rev-vdW-DF2 on r2SCAN+rVV10 geometries run on one W atom on free-standing monolayer 1H-WS2 with a vacancy of one W and all its six S neighbours (remark: the same calculation in r2SCAN+rVV10 missed its lab check; includes a lasting relaxation of the sheet; the empty opening is metastable) finished: binding energy (at its deepest site, against the free atom, positive if bound) = 9.29 eV, energy relative to the free atom (at the transition state for passing through) = -8.86 eV, energy relative to an adatom on the pristine sheet (at its deepest site) = -7.67 eV, energy relative to an adatom on the pristine sheet (at the transition state for passing through) = -7.23 eV
LAK run on hexagonal tantalum diboride (remark: not checked against measurements) finished: product ρλ of resistivity and mean free path (constant mean free path, along a) = 5.83 ×10⁻¹⁶ Ω m², product ρλ of resistivity and mean free path (constant mean free path, along c) = 5.44 ×10⁻¹⁶ Ω m², product ρλ of resistivity and mean free path (constant mean free path, averaged over directions) = 5.69 ×10⁻¹⁶ Ω m²
LC-ωPBE-D3(BJ)/SMD//B3LYP-D4 with no outer waters run on aqueous conversion of [Bi(HO2)2(H2O)4]⁺ (roughly octahedral, singlet, ligand bound by 2 O, protonated at O ×2) to [Bi(HO2)2(H2O)3]⁺ (square pyramidal, singlet, ligand bound by 2 O, protonated at O ×2), balanced by liquid water; ligand, in any protonation state: peroxide (remark: not checked against measurements) finished: standard Gibbs energy change at 25 °C = -7.0 kJ/mol
ωB97M-V//ωB97X-D3(BJ) run on gas-phase dissociative electron attachment e⁻ + In(NMe3) → In⁻ + NMe3 (remark: not checked against measurements; an atom's spin-orbit lowering may be too small) finished: thermochemical threshold energy at 0 K = 0.10 eV
r2SCAN-D4//ωB97X-D3(BJ) run on gas-phase dissociative ionization e⁻ + IrCp(PH3) → Ir(PH3) + Cp⁺ + 2 e⁻ (remark: not checked against measurements) finished: thermochemical threshold energy at 0 K = 11.47 eV
scalar-relativistic Hartree-Fock run on two-atom system of uncharged Cr and Sb in free space, lowest electronic state found, relative to the separate atoms (remark: not checked against measurements) finished: interaction energy (0.3 Å apart) = 7873.3 eV, interaction energy (0.35 Å apart) = 5313.4 eV, interaction energy (0.4 Å apart) = 3726.5 eV, interaction energy (0.45 Å apart) = 2704.1 eV, interaction energy (0.5 Å apart) = 1993.3 eV, interaction energy (0.6 Å apart) = 1082.3 eV
PBE0-D3(BJ)/SMD//B3LYP-D4 run on HF2⁻-induced Si–Si cleavage of SiHF2-SiH3 in water (cluster model for Si), 3 further explicit waters, etchant at 1 mol/L, associative path (remark: this method missed its lab check) finished: Gibbs energy of the reactant complex relative to the separated reactants (25 °C) = 21.9 kJ/mol, Gibbs energy of the first transition state relative to the separated reactants (Si-F forms, 25 °C) = 23.3 kJ/mol, Gibbs energy of the first intermediate relative to the separated reactants (adduct, 25 °C) = -1.1 kJ/mol, Gibbs energy of the second transition state relative to the separated reactants (Si-F forms and H transfer, 25 °C) = 32.7 kJ/mol, Gibbs energy of the second intermediate relative to the separated reactants (adduct, 25 °C) = 31.0 kJ/mol, Gibbs energy of the third transition state relative to the separated reactants (Si-Si breaks, 25 °C) = 65.0 kJ/mol
PBEsol (partly with r2SCAN force constants) + T-matrix and Boltzmann transport run on zinc-blende GaAs (F-43m), Sn on Ga's site, charge +1, no free-carrier scattering (remark: the same calculation in r2SCAN missed its lab check on dopants that give free carriers; the defect's scattering is probably a little low) finished: lattice thermal conductivity at 300 K (1e17 defects/cm³) = 35.9 W/(m K), lattice thermal conductivity at 300 K (1e18 defects/cm³) = 35.8 W/(m K), lattice thermal conductivity at 300 K (1e19 defects/cm³) = 35.0 W/(m K), lattice thermal conductivity at 300 K (1e20 defects/cm³) = 29.5 W/(m K), lattice thermal conductivity at 300 K (1e21 defects/cm³) = 17.1 W/(m K)
rev-vdW-DF2 run on hydroxylated (0001) surface of α-quartz SiO2 (geminal silanols, 9.7 OH/nm²), ordered monolayer of the aminosilane C15H35NOSi (O-H* + R-SiMe2(NMe2) → O-SiMe2R* + HNMe2, R = 11-hydroxyundecyl), 1.95 molecules per nm², 2 per cell (remark: not checked against measurements) finished: reaction energy per molecule (from the uncoated surface and the gas, negative if favourable) = -1.26 eV, reaction energy per area (from the uncoated surface and the gas, negative if favourable) = -2.5 eV/nm²
LDA run on Hf-alloyed SrTiO3 perovskite with 1 Hf on the Ti sublattice per 4 formula units, (001) film clamped to the lattice of LaNiO3, space group P4, pseudocubic axes a ≤ b, single domain at 0 K and fixed strain (remark: the same calculation in r2SCAN+rVV10 missed its lab check; for one orientation of the dopants; the cell is polar, so this may be a frozen ferroelectric's response; r2SCAN+rVV10 missed a lab check of how strain shifts anatase's soft mode; omits the quantum motion that keeps real SrTiO3 non-polar) finished: polarization induced by 1 MV/cm (normal to the film, in the softer sense) = 3.57 μC/cm², energy density stored at 1 MV/cm (normal to the film, in the softer sense) = 1.81 J/cm³
r2SCAN ΔSCF on r2SCAN+rVV10 geometries run on hydroxylated monoclinic HfO2 (-111) facet with 2.3 terminal OH and 2.3 μ-OH groups per nm², O atom (in C9H17HfN2O3; bonded to O and C) of the adsorbed product of the step O-Hf(C5H5)(NMe2)2* + O3 → O-Hf(C5H5)(NMe2)(NMeCH2-OOOH)* (earlier: HfCp(NMe2)3 binds at O-H and loses NMe2 as HNMe2), coverage 0.76 per nm² (remark: not checked against measurements; the product may have lower forms; less sure, as electrons probably drifted into a level that the hole pulls down) finished: core-level O 1s binding-energy shift (relative to O bonded to O in gaseous O3) = -3.06 eV, final-state (screening) part of the O 1s shift (relative to O bonded to O in gaseous O3) = -2.18 eV
ωB97M-V//ωB97X-D3(BJ) run on gaseous Co(SiH3)(CO)3, name: tricarbonyl(silyl)cobalt finished: change in the cation's energy on relaxing from the neutral's geometry = -0.79 eV, change in the anion's energy on relaxing from the neutral's geometry = -1.20 eV